Computed values

[r2SCAN-D4//ωB97X-D3(BJ)] gas-phase electron-impact dissociative ionization CoFCl₂ + e⁻ → Cl⁺ + CoFCl + 2e⁻ (remark: not checked against measurements): thermochemical threshold energy at 0 K = 15.78 eV
[ωB97M-V//ωB97X-D3(BJ)] gas-phase dissociative electron attachment e⁻ + Si(allyl)Me3 → SiMe3⁻ + allyl (remark: not checked against measurements): thermochemical threshold energy at 0 K = 2.42 eV
[r2SCAN-D4//ωB97X-D3(BJ)] gas-phase dissociative ionization e⁻ + Zr(CF3)(OMe)3 → Zr(CF3)(OMe)2⁺ (rearranged) + OCH3 + 2 e⁻ (remark: not checked against measurements): thermochemical threshold energy at 0 K = 9.91 eV
[r2SCAN-D4//ωB97X-D3(BJ)] dissociative electron ionisation of an isolated SnH₂(C₂H₄) molecule into SnH(C₂H₄)⁺, atomic hydrogen and 2 outgoing electrons (remark: not checked against measurements): thermochemical threshold energy at 0 K = 9.26 eV
[ωB97M-V//ωB97X-D3(BJ)] gas-phase electron-impact dissociative ionization MnBr(CO)₂ + e⁻ → Br⁺ + Mn(CO)₂ + 2e⁻ (remark: not checked against measurements): thermochemical threshold energy at 0 K = 15.59 eV
[ωB97M-V//ωB97X-D3(BJ)] gas-phase dissociative electron attachment e⁻ + Ir(hfac)(cod) → Ir(cod) + hfac⁻, cod: 1,5-cyclooctadiene, hfac: hexafluoroacetylacetonato (remark: not checked against measurements): thermochemical threshold energy at 0 K = 1.46 eV
[CCSD(T)//ωB97X-D3(BJ)] electron-impact ion-pair formation from gas-phase ICN giving N⁺ and CI⁻, parent molecule: cyanogen iodide (remark: not checked against measurements): thermochemical threshold energy at 0 K = 20.96 eV
[PBE0-D3(BJ)//ωB97X-D3(BJ)] dissociative electron attachment to gas-phase CHClI₂ yielding CClI₂⁻ + H (remark: not checked against measurements): thermochemical threshold energy at 0 K = 1.52 eV